According to a mean-field microkinetic model on optB88-vdW//rev-vdW-DF2 (worse than guessing on published processes), thermal ALD growth of Ru on Ru(0001) with Ru(C6H6)(η⁴-TMM) in the first half-cycle and CH3OH in the second (doses: 10 Pa for 2 s then 100 Pa for 10 s, with 5 s purges, tmm: trimethylenemethane) (remark: this model missed its lab check; the model has no sink for the precursor's carbon, so any that stays limits growth; no growth of Ru, with solid C favoured; that may be false, as this functional puts deposition too far uphill) has a net per-cycle Ru growth at 100 °C of 0.00 atoms/nm², a net per-cycle Ru growth at 200 °C of 0.00 atoms/nm², a net per-cycle Ru growth at 300 °C of 0.00 atoms/nm² and a net per-cycle Ru growth at 400 °C of 0.00 atoms/nm².